Calculated properties

Calculations on IrO₂⁻ formation through loss of neutral OH in DEA to gaseous IrO₂(OH) with CCSD(T)//ωB97X-D3(BJ) (remark: not checked against measurements; some of this molecule's thresholds have a large triples correction) yield a minimum energy thermochemically required for the reaction at 0 K of -0.02 eV.
With r2SCAN-D4//ωB97X-D3(BJ), we obtain for the gas-phase dissociative electron attachment e⁻ + isoprene → CH3CCH2⁻ + C2H3 (parent molecule: 2-methyl-1,3-butadiene) (remark: not checked against measurements) a minimum energy thermochemically required for the reaction at 0 K of 4.02 eV.
With PBE0-D3(BJ)//ωB97X-D3(BJ), we obtain for the gas-phase dissociative ionization e⁻ + AlMe2(OiPr) → AlMe2 + OiPr⁺ (rearranged) + 2 e⁻ (remark: not checked against measurements) a minimum energy thermochemically required for the reaction at 0 K of 10.45 eV.
With r2SCAN-D4//ωB97X-D3(BJ), we obtain for the gas-phase dissociative electron attachment e⁻ + Ge(tBu)Cl3 → GeCl3 + tBu⁻ (remark: not checked against measurements) a minimum energy thermochemically required for the reaction at 0 K of 3.00 eV.
Calculations on the gas-phase dissociative ionization e⁻ + MeOCH2CH2OMe → CH2OMe⁺ + CH2OMe + 2 e⁻ (parent molecule: 1,2-dimethoxyethane) with ωB97M-V//ωB97X-D3(BJ) yield a minimum energy thermochemically required for the reaction at 0 K of 10.39 eV.
With B2GP-PLYP-D3(BJ)//ωB97X-D3(BJ), we obtain for CF₃⁻ formation through loss of neutral NO in DEA to gaseous CF₃NO (parent molecule: trifluoronitrosomethane) (remark: not checked against measurements) a minimum energy thermochemically required for the reaction at 0 K of -0.15 eV.
With r2SCAN-D4//ωB97X-D3(BJ), we obtain for dissociative electron attachment to gas-phase SnF₃Br yielding Br⁻ and SnF₃ (remark: not checked against measurements) a minimum energy thermochemically required for the reaction at 0 K of -0.31 eV.
With CCSD(T)//ωB97X-D3(BJ), we obtain for the gas-phase ion-pair formation e⁻ + Zn(OSiH3) → Zn⁺ + SiH3O⁻ + e⁻ (remark: not checked against measurements) a minimum energy thermochemically required for the reaction at 0 K of 8.32 eV.
Calculations on the gas-phase dissociative ionization e⁻ + Ga(NMe2)3 → Ga(NMe2)2 + NMe2⁺ + 2 e⁻ with B2GP-PLYP-D3(BJ)//ωB97X-D3(BJ) (remark: not checked against measurements; a ground state's spin is unsure; the ion is taken intact, though it has a lower isomer) yield a minimum energy thermochemically required for the reaction at 0 K of 12.02 eV.
Calculations on the gas-phase dissociative ionization e⁻ + BMe2(NCO) → BMe2⁺ + NCO + 2 e⁻ with B2GP-PLYP-D3(BJ)//ωB97X-D3(BJ) (remark: not checked against measurements) yield a minimum energy thermochemically required for the reaction at 0 K of 11.93 eV.
With r2SCAN-D4//ωB97X-D3(BJ), we obtain for the gas-phase dissociative electron attachment e⁻ + BBr3(PMe3) → BBr3⁻ + PMe3 (remark: not checked against measurements) a minimum energy thermochemically required for the reaction at 0 K of 0.51 eV.
With CCSD(T)//ωB97X-D3(BJ), we obtain for the gas-phase electron-impact dissociative ionization NbBr + e⁻ → Br⁺ + Nb + 2e⁻ (remark: not checked against measurements; includes a large, rough spin-orbit shift) a minimum energy thermochemically required for the reaction at 0 K of 15.56 eV.
Calculations on the gas-phase ion-pair formation e⁻ + Ru(OH)3 → Ru(OH)2⁺ + OH⁻ + e⁻ with r2SCAN-D4//ωB97X-D3(BJ) (remark: not checked against measurements; a ground state's spin is unsure) yield a minimum energy thermochemically required for the reaction at 0 K of 10.01 eV.
Calculations on the gas-phase dissociative electron attachment e⁻ + InCl3(NHMe2) → InCl2(NHMe2) + Cl⁻ with B2GP-PLYP-D3(BJ)//ωB97X-D3(BJ) (remark: not checked against measurements) yield a minimum energy thermochemically required for the reaction at 0 K of 0.53 eV.
Calculations on the gas-phase dissociative electron attachment e⁻ + WSF4 → WF4 + S⁻ with ωB97M-V//ωB97X-D3(BJ) (remark: not checked against measurements) yield a minimum energy thermochemically required for the reaction at 0 K of 2.50 eV.
With B2GP-PLYP-D3(BJ)//ωB97X-D3(BJ), we obtain for the gas-phase ion-pair formation e⁻ + SiF(OEt) → SiF⁻ + OEt⁺ (rearranged) + e⁻ (remark: not checked against measurements) a minimum energy thermochemically required for the reaction at 0 K of 10.48 eV.
Calculations on the gas-phase dissociative ionization e⁻ + AlClBr2 → AlClBr + Br⁺ + 2 e⁻ with PBE0-D3(BJ)//ωB97X-D3(BJ) (remark: not checked against measurements) yield a minimum energy thermochemically required for the reaction at 0 K of 15.86 eV.
Calculations on the gas-phase dissociative electron attachment e⁻ + SiClBrI → SiClBr + I⁻ with B2GP-PLYP-D3(BJ)//ωB97X-D3(BJ) (remark: not checked against measurements) yield a minimum energy thermochemically required for the reaction at 0 K of -1.43 eV.
With ωB97M-V//ωB97X-D3(BJ), we obtain for the gas-phase dissociative ionization e⁻ + GaEt2Cl → GaEt2⁺ + Cl + 2 e⁻ (remark: not checked against measurements) a minimum energy thermochemically required for the reaction at 0 K of 10.49 eV.
With ωB97M-V//ωB97X-D3(BJ), we obtain for the gas-phase dissociative electron attachment e⁻ + InMe2(NSi2H6) → InMe(NSi2H6)⁻ + CH3 (remark: not checked against measurements) a minimum energy thermochemically required for the reaction at 0 K of 0.59 eV.
Calculations on the gas-phase dissociative ionization e⁻ + (CH2SiH2)2 → C2H7Si2 (SMILES [CH]1[SiH2]C[SiH2]1) + H⁺ + 2 e⁻ (parent molecule: 1,3-disilacyclobutane) with PBE0-D3(BJ)//ωB97X-D3(BJ) (remark: not checked against measurements) yield a minimum energy thermochemically required for the reaction at 0 K of 17.69 eV.
With CCSD(T)//ωB97X-D3(BJ), we obtain for the electron-induced loss of a singly charged chlorine cation from gas-phase WHCl₂ leaving neutral WHCl and 2 free electrons (remark: not checked against measurements) a minimum energy thermochemically required for the reaction at 0 K of 17.37 eV.
Calculations on the gas-phase dissociative electron attachment e⁻ + P(O)H2 → PH2 + O⁻ with r2SCAN-D4//ωB97X-D3(BJ) (remark: not checked against measurements) yield a minimum energy thermochemically required for the reaction at 0 K of 3.27 eV.
Calculations on the gas-phase dissociative ionization e⁻ + InMe2(PH3) → InMe2⁺ + PH3 + 2 e⁻ with B2GP-PLYP-D3(BJ)//ωB97X-D3(BJ) (remark: not checked against measurements) yield a minimum energy thermochemically required for the reaction at 0 K of 6.05 eV.